Computed values

| crystal | space group | case | theory | remark | electron effective mass [m_0] | experiment |
|---|---|---|---|---|---|---|
| rutile titanium dioxide | - | - | LDA | doubtful | 0.80 | TiO2 (anatase, I41/amd): electron mass 1 m_e (approximate) |
| Tl2BiSbTe4 | C2/m | - | r2SCAN | - | 0.12 | - |
| SrSnO2 | P4mm | - | LDA | - | 0.41 | - |
| GeSi3O8 | Cmmm | - | PBE | - | 0.40 | - |
| ScGaO3 | R32 | on the lattice of ScAlO3 | PBEsol | - | 0.50 | - |
| MgCd4Se2Te3 | I-4m2 | - | PBEsol | - | 0.07 | - |
| monoclinic sodium hydroxide | - | (010) plane strained biaxially by +0.75% | r2SCAN | - | 0.49 | - |
| matlockite-type SrFBr | P4/nmm | [001], [110] shear strain component = +3.6% | PBE+D3+SOC | - | 0.52 | - |